First-principles data

formula & symmetry & functional & result \\
\hline
Li₃CoMnO₆ & C2, monoclinic & r²SCAN+U & hole mass (at 14° from the normal to the bc plane) 1.7 m_e; hole mass (along b) 2.0 m_e; hole mass (at 14° from c) 5.2 m_e \\
CaAlGeF & P4/nmm, tetragonal & r²SCAN & hole mass (in the ab plane) 0.22 m_e \\